First-principles data

B on Ga's site next to interstitial Be in wurtzite GaN (P63mc) (charge 0, C1 but nearly Cs symmetry, local vibrational mode: the 5th highest of 13, shared by the defect's Be and B) was studied in r²SCAN, where its share of the mode's kinetic energy (on the defect's Be) equals 0.49, its share of the mode's kinetic energy (on an N 1.65 Å from the defect's Be) equals 0.25, its share of the mode's kinetic energy (on the defect's B) equals 0.15 and its angle of the motion from the c axis (for the defect's Be) equals 11 degrees.